Calculated properties

| compound | symmetry | case | theory | remark | result |
|---|---|---|---|---|---|
| Pt<sub>2</sub>CuAl | Pmmm | - | HSEsol | - | elastic Debye temperature 335.9 K |
| Mg<sub>8</sub>Pd<sub>2</sub>Sn<sub>3</sub> | Cmmm | - | r2SCAN meta-GGA | - | density of states within about 0.4 eV of the Fermi level 0.302 states/eV per atom |
| Y<sub>8</sub>IrZn<sub>2</sub>(110) surface | C2/m | 4.8 Å film | r2SCAN meta-GGA | - | mean distance to the nearest neighbour 2.705 Å; distance between the film's outermost nuclei 3.756 Å; shortest distance between two atoms 2.434 Å |
| Sc<sub>2</sub>S<sub>2</sub>Se(100) surface | Immm | 3.7 Å film | HSE06 hybrid DFT | - | surface energy 0.74 J/m2 |
| Ti<sub>6</sub>Rh<sub>7</sub>Al<sub>16</sub> | Fm-3m | point defect Ni<sub>Rh</sub> (site 1 of 2), 1 in 7 | PET-OMat-S (machine-learned potential) | - | substitution energy 0.59 eV |
| Sc<sub>3</sub>BiS<sub>6</sub>(010) surface | P2<sub>1</sub>/m | 3.8 Å film | HSE06 hybrid DFT | - | mean distance to the nearest neighbour 2.465 Å; distance between the film's outermost nuclei 3.339 Å; shortest distance between two atoms 2.400 Å |
| Hf<sub>2</sub>VS<sub>4</sub>Se<sub>2</sub> | C2/m | two-dimensional crystal, 2 layers | HSEsol | doubtful | electron affinity 5.77 eV |
| ZrVCu2Ge4 | P4mm | In substituting for Ge (next to 4 Cu and 4 V), 1 in 16 | vdW-DF3-opt1 | - | density of states within about 0.4 eV of the Fermi level 0.380 states/eV per atom |